First-principles data

transition-state theory on optB88-vdW//r2SCAN+rVV10 run on bare Ru(0001), dicarbonyl(cyclopentadienyl)(ethyl)ruthenium adsorbed on a full inhibitor layer of butanethiol (bound by BuSH → C4H9S* + ½ H2; 5.7 per nm²), less one molecule per cell,, 1.57 nm² cell (remark: not checked against measurements; with estimated vibrations) finished: decadic logarithm of the molecular desorption rate constant in s⁻¹ at 150 °C = 9.6, decadic logarithm of the molecular desorption rate constant in s⁻¹ at 250 °C = 11.2, decadic logarithm of the molecular desorption rate constant in s⁻¹ at 350 °C = 12.3
transition-state theory on HSE06-D3(BJ)//r2SCAN+rVV10 run on a-SiO2 with an OH site density of 4.1 sites/nm², tetrakis(dimethylamido)zirconium adsorbed on a full inhibitor layer of acetic acid (bound by AcOH + OH* → C2H3O2* + H2O; 3.4 per nm²), less one molecule per cell,, 1.45 nm² cell (remark: not checked against measurements; one patch of a glass that a learned potential made; the slab has a lower form; with estimated vibrations) finished: decadic logarithm of the molecular desorption rate constant in s⁻¹ at 150 °C = 12.7
transition-state theory on HSE06-D3(BJ)//r2SCAN+rVV10 run on amorphous Al2O3 with 7.2 OH per nm², MoO2Cl2 adsorbed on a full inhibitor layer of butanoic acid (bound by nPrCOOH + OH* → C4H7O2* + H2O; 4.5 per nm²), 1.11 nm² cell (remark: not checked against measurements; one patch of a glass that a learned potential made; the slab has a lower form; with estimated vibrations) finished: decadic logarithm of the molecular desorption rate constant in s⁻¹ at 250 °C = 12.6
transition-state theory on rev-vdW-DF2//r2SCAN+rVV10 run on a-Si3N4 surface bearing 4.3 NH2 groups and 4.3 NH groups per nm², tricarbonyl(trimethylenemethane)ruthenium adsorbed on a full inhibitor layer of HCOOH (bound by HCOOH + NH2* → CHO2* + NH3; 4.3 per nm²), 1.16 nm² cell (remark: not checked against measurements; one patch of a glass that a learned potential made; the slab has a lower form; with estimated vibrations) finished: decadic logarithm of the molecular desorption rate constant in s⁻¹ at 150 °C = 12.5
transition-state theory on optB88-vdW//r2SCAN+rVV10 run on pristine Cu(111), tetrakis(ethylmethylamido)hafnium adsorbed on a full inhibitor layer of ethanol (bound by EtOH → C2H5O* + ½ H2; 4.7 per nm²), 1.48 nm² cell (remark: not checked against measurements; with estimated vibrations) finished: decadic logarithm of the molecular desorption rate constant in s⁻¹ at 150 °C = 10.3, decadic logarithm of the molecular desorption rate constant in s⁻¹ at 250 °C = 12.2
transition-state theory on ωB97M-V//r2SCAN+rVV10 run on a-HfO2 with an OH site density of 6.7 sites/nm², (cyclopentadienyl)tris(dimethylamido)hafnium adsorbed on a full inhibitor layer of hexanethiol (bound by HexSH + OH* → C6H13S* + H2O; 4.2 per nm²), 1.19 nm² cell (remark: not checked against measurements; one patch of a glass that a learned potential made; with estimated vibrations) finished: decadic logarithm of the molecular desorption rate constant in s⁻¹ at 150 °C = 10.8, decadic logarithm of the molecular desorption rate constant in s⁻¹ at 250 °C = 12.4
transition-state theory on optB88-vdW//r2SCAN+rVV10 run on bare W(110), tetrakis(dimethylamido)hafnium adsorbed on a full inhibitor layer of butylamine (bound by BuNH2 → C4H10N* + ½ H2; 6.1 per nm²), less one molecule per cell,, 1.48 nm² cell (remark: not checked against measurements; with estimated vibrations) finished: decadic logarithm of the molecular desorption rate constant in s⁻¹ at 150 °C = 10.6, decadic logarithm of the molecular desorption rate constant in s⁻¹ at 250 °C = 12.2
transition-state theory on rev-vdW-DF2//r2SCAN+rVV10 run on clean TiN(100), bis(ethylbenzene)molybdenum adsorbed on a full inhibitor layer of pyridine (bound by pyridine → C5H4N* + ½ H2; 4.5 per nm²), less one molecule per cell,, 1.78 nm² cell (remark: not checked against measurements; a structure isn't fully relaxed; with estimated vibrations) finished: decadic logarithm of the molecular desorption rate constant in s⁻¹ at 150 °C = 12.9
transition-state theory on ωB97M-V//r2SCAN+rVV10 run on Si(100)-(2×1), with one H on each dimer atom, SiHCl3 adsorbed, 1.18 nm² cell (remark: not checked against measurements) finished: decadic logarithm of the molecular desorption rate constant in s⁻¹ at 150 °C = 12.6